crystal & case & theory & remark & result \\
\hline
*CH3CH2I → *CH2CH2I + *H on CO*-precovered Rh(111), 9.9 CO* nm⁻² & 1.01 nm² cell & rev-vdW-DF2 & - & breaking C-H bond distance at the TS 1.71 Å; ν_imag of the transition state (magnitude, slab frozen) 573 cm-1; net QTAIM charge on the adsorbate in the transition state 0.46 e; ZPE correction to the forward barrier -0.13 eV \\
CH3N(CH2)CH2* → CH3N(CH)CH2* + H* on Pt(111) & - & rev-vdW-DF2 & - & breaking C-H bond distance at the TS 1.39 Å; ν_imag of the transition state (magnitude, slab frozen) 653 cm-1; net QTAIM charge on the adsorbate in the transition state 0.23 e; ZPE correction to the forward barrier -0.20 eV \\
the reaction cyclo[CCHCH(O)CHCH]* + O* → cyclo[CCCHCH(O)CH]* + OH* on Ir(100) & - & rev-vdW-DF2 & - & breaking C-H bond distance at the TS 1.39 Å; hydrogen-oxygen distance in the activated complex (bond being formed) 1.43 Å; ν_imag of the transition state (magnitude, slab frozen) 1589 cm-1; net QTAIM charge on the adsorbate in the transition state -1.49 e; ZPE correction to the forward barrier -0.14 eV \\
reaction Co(iPr-dad)2* → Co(CH3CH(CH3)NCHCNCH(CH3)CH3)(iPr-dad)* + H* on Si-terminated CoSi2(111) precovered with 6.1 Co per nm² & 1.49 nm² cell, iPr-dad: 1,4-diisopropyl-1,4-diazabutadiene & rev-vdW-DF2 & - & breaking C-H bond distance at the TS 1.55 Å; ν_imag of the transition state (magnitude, slab frozen) 734 cm-1; net QTAIM charge on the adsorbate in the transition state -0.57 e; ZPE correction to the forward barrier -0.11 eV \\
reaction Cu(acac)2* → Cu(CH3C(O)CHC(CH2)O)(acac)* + H* on Al/Cu-terminated η2-CuAl(001) (axes b < c < a) & acac: acetylacetonate & rev-vdW-DF2 & it probably has a faster way to split & breaking C-H bond distance at the TS 1.64 Å; ν_imag of the transition state (magnitude, slab frozen) 708 cm-1; net QTAIM charge on the adsorbate in the transition state -2.60 e; ZPE correction to the forward barrier -0.14 eV \\
the reaction Ru(C6H6)(chd)* → Ru(cyclo[CH2CHCHCHCHCH])(C6H6)* + H* on Ru(0001) precovered with 7.5 CO per nm² & 1.59 nm² cell, chd: 1,3-cyclohexadiene & rev-vdW-DF2 & - & breaking C-H bond distance at the TS 1.44 Å; ν_imag of the transition state (magnitude, slab frozen) 678 cm-1; net QTAIM charge on the adsorbate in the transition state 0.72 e; ZPE correction to the forward barrier -0.12 eV \\
surface reaction CH3N(C)CH2C(CH3)O* + O* ⟶ CH3N(C)CH2C(CH2)O* + OH* on the Ni(111) slab & - & rev-vdW-DF2 & the barrier may be too low, as DFT didn't follow the whole path & breaking C-H bond distance at the TS 1.48 Å; hydrogen-oxygen distance in the activated complex (bond being formed) 1.16 Å; ν_imag of the transition state (magnitude, slab frozen) 909 cm-1; net QTAIM charge on the adsorbate in the transition state -1.22 e; ZPE correction to the forward barrier -0.12 eV \\
reaction TaCp2* → Ta(cyclo[CCHCHCHCH])(Cp)* + H* on N-terminated ε-TaN(10-11) & - & rev-vdW-DF2 & the barrier may be too low, as DFT didn't follow the whole path; the barrier may be far too high, as the path may not begin at the reactant's lowest pose & breaking C-H bond distance at the TS 1.30 Å; ν_imag of the transition state (magnitude, slab frozen) 517 cm-1; net QTAIM charge on the adsorbate in the transition state -0.51 e; ZPE correction to the forward barrier -0.21 eV \\
surface reaction CH2CN_ads → CHCN_ads + H_ads on HfN(100), Hf/N termination & - & rev-vdW-DF2 & - & breaking C-H bond distance at the TS 1.64 Å; ν_imag of the transition state (magnitude, slab frozen) 1114 cm-1; net QTAIM charge on the adsorbate in the transition state -1.30 e; ZPE correction to the forward barrier -0.18 eV \\
elementary step cyclo[CH2CH2CH2CH2CHCH]* → cyclo[CH2CH2CH2CHCHCH]* + H* on the Al/Ru-terminated RuAl(110) surface & - & rev-vdW-DF2 & - & breaking C-H bond distance at the TS 1.43 Å; ν_imag of the transition state (magnitude, slab frozen) 609 cm-1; net QTAIM charge on the adsorbate in the transition state -0.33 e; ZPE correction to the forward barrier -0.14 eV \\
reaction CpH* → (Cp)* + H* on Mo/Si-terminated tetragonal MoSi2(110) & - & rev-vdW-DF2 & the barrier may be too low, as DFT didn't follow the whole path & breaking C-H bond distance at the TS 1.63 Å; ν_imag of the transition state (magnitude, slab frozen) 563 cm-1; net QTAIM charge on the adsorbate in the transition state -0.92 e; ZPE correction to the forward barrier -0.14 eV \\
reaction Ni(CH2CHCH2)(Cp)* → Ni(CH2CHCH)(Cp)* + H* on Ni-terminated δ-Ni2Si(100) (axes b < a < c) precovered with 2.9 N(CH3)2 per nm² & 1.05 nm² cell & rev-vdW-DF2 & the surface itself rearranges; the layer rearranges into a higher form than its reference, and a lower one may exist & breaking C-H bond distance at the TS 1.92 Å; ν_imag of the transition state (magnitude, slab frozen) 508 cm-1; net QTAIM charge on the adsorbate in the transition state -0.72 e; ZPE correction to the forward barrier -0.12 eV \\